Computed values

4H-silicon carbide, O interstitial paired with C-site B (O_{i}–B_{C}), 4H, charge state 0, S = 1/2, hexagonal C site, approximately Cs symmetry by r2SCAN on HSE06 geometries (remark: this charge is never the stable one) => total boron spin population 0.43 electrons, total carbon spin population 0.23 electrons, total oxygen spin population 0.09 electrons, total silicon spin population 0.24 electrons